According to optB88-vdW//r²SCAN+rVV10, the reaction MoCl5 → MoCl4* + Cl* at a full inhibitor layer of butanethiol (bound by BuSH → C4H9S* + ½ H2; 5.6 per nm²) on clean (100) surface of TiN (1.78 nm² cell) (remark: not checked against measurements; other bonds change too; the inhibitors move aside, over an unknown barrier; the reference layer relaxed to a lower form; the top may be a constrained point on the way into the layer) has a TS energy relative to separated reactants of 1.81 eV and a ΔE‡ shift of the TS level by the inhibitor (inhibited − uninhibited, best site on each) of 6.88 eV.